Within r²SCAN, Mo2AlB2 (Pmmn) is found to have a bulk modulus B of 256 GPa.
Ni5Rh2Ga (P4/mmm) was studied in r²SCAN, where its bulk modulus B equals 219 GPa.
AlBe6Cd8LiTe16 (P-4, no. 81) was studied in r²SCAN+rVV10, where its bulk modulus B equals 46 GPa.
Within r²SCAN, Ba2SnB6S12 (R-3) is found to have a bulk modulus B of 27 GPa.
MgZn2O3 (magnesium zinc oxide) (Cmc2_1, no. 36) was studied in r²SCAN+rVV10, where its bulk modulus B equals 144 GPa.
Within r²SCAN, B2BaCuO5 (C2, no. 5) is found to have a bulk modulus B of 62 GPa.
Within r²SCAN, intermetallic Ni8Zn3Ga3Sn10 (R3m, no. 160) is found to have a bulk modulus B of 103 GPa.
GaZrF7 (gallium zirconium fluoride) (Pnma, no. 62) was studied in r²SCAN, where its bulk modulus B equals 82 GPa.
Within r²SCAN+D4, Ta2S (P4/nmm) is found to have a bulk modulus B of 93 GPa.
Cs2Sc4O7 (cesium scandium oxide) (P-31m, no. 162) was studied in r²SCAN+rVV10, where its bulk modulus B equals 115 GPa.
ordered RbIn0.5Ga0.5Te2 (I-42m, no. 121) was studied in r²SCAN+rVV10, where its bulk modulus B equals 21 GPa.
Within r²SCAN, LaFe3Si2 (P6/mmm) is found to have a bulk modulus B of 112 GPa.